PBE+D3 run on Ge3Pb (#156) finished: density of states N(E) averaged over approximately E_F ± 0.2 eV = 0.151 states/eV per atom